Simulation summary

1. HfSiO4 [I41md]: PBEsol E_form -3.06 eV per atom [experiment: HfSiO4 (hafnon (zircon structure), I41/amd): formation enthalpy -2050.6 kJ/mol, or -3.5422 eV/atom (298 K, drop solution calorimetry)]
2. rutile TiO2 [P42/mnm], -0.75% biaxial strain in the (001) plane: PBEsol (remark: doubtful) me* 0.83 mₑ [experiment: unstrained TiO2 (anatase, I41/amd): electron mass 1 m_e (approximate)]
3. PbGeO2 [P4/nmm]: rev-vdW-DF2 volume 17.6 A^3/atom
4. Cu2ZnSnO4 [P4mm]: PBE+D3(BJ) volume 14.1 A^3/atom
5. EuNi4Cd4 [P63/mmc]: PBE+U a 4.403 angstrom, unit cell dimension c 20.43 angstrom
6. Ga5SbAs6 [P3m1, no. 156]: GFN1-xTB (tight binding) (remark: without LO-TO splitting) highest optical phonon frequency at Γ 230 cm-1
7. Ge2Ga2Te5 [R3m, no. 160]: AM05 (remark: doubtful) electronic density of states near the Fermi level (within about 0.2 eV) 0.292 states/eV per atom
8. ordered Ga0.5Al0.5Sb [P-4m2, no. 115]: PBEsol (remark: doubtful) static dielectric constant κ 17.9
9. sulphotsumoite (Bi3Te2S): PBE+D4 E_form -0.25 eV per atom
10. CsTlClF2 [Imm2, no. 44]: PBEsol direction-averaged hole mass mh (harmonic mean) 0.976 mₑ
11. Hf4SO7 [P1, no. 1]: LDA (remark: doubtful) direction-averaged hole mass mh (harmonic mean) 1.624 mₑ
12. BaPbHf2O6 (barium lead hafnium oxide) [P4/mmm, no. 123], -1.6% equibiaxial strain in (001): SevenNet-0 (machine-learned potential) strain-induced change in total energy 8.466 meV per atom, average in-plane stress (tensile positive) -5.991 GPa